Calculated properties

Formula & Space group & System & Functional & Remark & Result \\
\hline
Zn$_5$NiTi$_2$ (100) surface & I4/mmm & 3.8 Å slab & PBEsol & - & E$_{surf}$ 1.64 J/m2 \\
MgZnPb6S6Se2 & Imm2 & - & SevenNet-0 (machine-learned potential) & doubtful: the cell and its end members may not have kept one structure & mixing energy relative to MgPb$_3$S$_3$Se and ZnPb$_3$S$_3$Se in the Amm2 structure -0.971 meV per atom \\
CsClF$_6$ & R$\bar{3}$ & - & r²SCAN & doubtful & electron band mass 3.13 m_0 \\
Co2PtNi2Al5 & P4mm & neutral Al-on-Ni antisite (site 1 of 2), 40-atom cell & HSEsol & - & N(E) within ~0.4 eV of E$_F$ 0.289 states/eV per atom \\
RhZr$_6$Sb$_2$ & P31m & point defect In$_{Sb}$, 1/6 substitution & r²SCAN+SOC & - & N(E) within ~0.4 eV of E$_F$ 0.831 states/eV per atom \\
LT-Mo$_2$HfO$_8$ & - & - & r²SCAN & - & harmonic mean of the directional hole effective masses 2.784 m_0 \\
AuRh$_2$Mg$_8$ (001) surface & C2/m & 6.2 Å slab & BEEF-vdW & - & N(E) within ~0.2 eV of E$_F$ 0.465 states/eV per atom \\
Be$_3$N$_2$ & - & (10$\bar{1}$0)-oriented slab, ~7 Å thick & HSE06 & - & calculated band gap 3.86 eV \\
Zn$_3$HgCdTe$_5$ & Cm & point defect Va$_{Te}$ (q = 0) (site 2 of 5), relative to the pure elements, supercell of 30 atoms & PBEsol & doubtful: the cell, or its vacuum, may be too small for this result & formation energy E$_f$ 1.91 eV \\
Ti2N & P-31m & - & PBEsol & - & single-crystal elastic constant C33 374.8 GPa; single-crystal elastic constant C44 85.65 GPa; ν$_H$ 0.289; longitudinal wave velocity of the polycrystalline aggregate 8.356 km/s; polycrystalline transverse sound velocity 4.553 km/s; Debye temperature Θ$_D$ from the average sound velocity 662.0 K \\
Mo3S5Te & Cm & sheet, 2 layers & HSE06+D3 & doubtful & ionization energy 4.87 eV \\
Hf3GeO8 & I-42m & Si substituting for Ge, 1 in 4 & r²SCAN+rVV10 & - & substitution energy -3.12 eV \\